Ga2TaSbO8 in Cmmm, neutral O vacancy defect (next to 2 Ga and 1 Ta), 24-atom supercell; r²SCAN; mean outward shift of the defect site's first shell of neighbours 0.304 Å; largest shift of a host atom 0.458 Å
MnPtS2O8 in C2/m; PBEsol; volume 12 Å³ per atom
SmAu2Si2(100) in I4/mmm, slab thickness = 6.4 Å; PBEsol; density of states within about 0.2 eV of the Fermi level 2.195 states/eV per atom; spin polarisation near the Fermi level 78.38 %; largest spin moment on one atom 5.713 μB
PtRh2S4 in I41/amd, neutral Xe interstitial, 28-atom cell, from the pure elements; HSE06 (remark: doubtful: it includes the strain energy of another functional's geometry); formation energy 6.4 eV
FeCoPtNi in R3m; EAM (force field) (remark: without LO-TO splitting); highest zone-center phonon frequency 290 cm⁻¹
Sc2TiPt9 in P4/mmm, neutral Pt vacancy (site 3 of 4), 24-atom cell; r²SCAN; density of states within about 0.4 eV of the Fermi level 0.510 states/eV per atom
BaSr2Cu, (11-20) slab, approximately 9 Å thick, indexed in the unit cell of the ordered structure; r²SCAN; density of states within about 0.2 eV of the Fermi level 1.371 states/eV per atom
LaRhNiSnAs in P4/nmm; HSEsol; theoretical band gap 0.0 eV
strontium mononitride(010) in C2/m, slab thickness = 9.3 Å; HSE06; theoretical band gap 0.0 eV
NbW5Mo4(110) in P4/mmm, slab thickness = 4.5 Å; r2SCAN+SOC; work function 4.6 eV
Y4Sc3(110) in I4/mmm, slab thickness = 12.1 Å; HSE06; density of states within about 0.2 eV of the Fermi level 1.445 states/eV per atom
ScTi2Ir9 in P4/mmm, Ag substituting for Ir (site 1 of 4), 5.56% Ag; HSE06; density of states within about 0.4 eV of the Fermi level 0.587 states/eV per atom
Hf3S2SeTe3 in P31m, sheet, 1 layer; optB88-vdW; formation energy -1.2 eV per atom
MgTl2SiTe4 in I-42m, neutral Te vacancy defect, 32-atom supercell; WC; theoretical widest gap near the Fermi level 0.409 eV; theoretical gap between filled and empty levels 0.409 eV
ordered Cd0.2Zn0.8S0.4Te0.6 in R3m; PBEsol; volume 25 Å³ per atom
ordered Hf0.4Zr0.6Se2 in C2/m, ultrathin sheet, 2L; HSE06+D3; cleavage energy 0.3 J/m²
Au2Al, (110) film, about 10 Å thick; PBEsol; work function 4.7 eV
gallium sesquisulfide in Cm; r²SCAN; theoretical widest gap near the Fermi level 1.919 eV; theoretical gap between filled and empty levels 1.919 eV [experiment: Ga2S3 (Cc): band gap = 3.4 eV]
Mn3Al9Si in P63/mmc; PBEsol+DMFT; largest lasting moment of a d shell in the paramagnet 0.866 μB; largest instantaneous moment of a d shell 2.069 μB
MgCd2Zn3Te6 in Cm, neutral Cd vacancy defect (site 1 of 2), 36-atom supercell; EV93 (remark: doubtful: the moment doesn't fit the electron count, so bands are partly filled on this k-mesh); net spin moment of the cell 1.235 μB; largest spin moment on one atom 0.149 μB
CsK2InF4 in Cm; SCAN (remark: doubtful: it includes the strain energy of another functional's geometry); energy of mixing from Cs3InF4 and K3InF4 in the R3m structure 36.18 meV/atom
Pd9Au2Zn in P4/mmm; PBEsol; density of states within about 0.4 eV of the Fermi level 1.053 states/eV per atom
Cs3PtH5 in P4/mbm, substitutional Rb on the Cs site (14-fold site), site fraction 1/12; SCAN+rVV10; substitution energy 0.2 eV
AgSn4 in P4/nbm; PET-MAD-S 1.6 (machine-learned potential); bulk modulus 50 GPa
PbSn2Te3 in Immm, (010) surface, 15.9 Å film; SCAN; electron affinity 3.8 eV
Ir2AuZn3(110) in P4/mmm, slab thickness = 6.5 Å; HSE06 (remark: doubtful: it includes the strain energy of another functional's geometry); surface energy 1.6 J/m²
Hf2Mn3Ga in R-3m, substitutional Zr on the Hf site, site fraction 1/8; PBEsol; density of states within about 0.4 eV of the Fermi level 1.116 states/eV per atom
SrAgAl2Si(100) in Imm2, slab thickness = 4.2 Å; LDA; work function 3.7 eV
BaZn3P3 in Pm-3n, substitutional In on the Zn site, site fraction 1/12; PET-OMAD-S (machine-learned potential); substitution energy 0.3 eV
Mn3FeNi2(110) in P4/mmm, slab thickness = 8.1 Å; PBEsol (remark: doubtful); surface energy 2.2 J/m²
RuAl6Si2(10-10) in P-62m, slab thickness = 5.8 Å; PBEsol; work function 4.1 eV
CePdP(11-20) in P63/mmc, slab thickness = 4.1 Å; r²SCAN; electron affinity 3.4 eV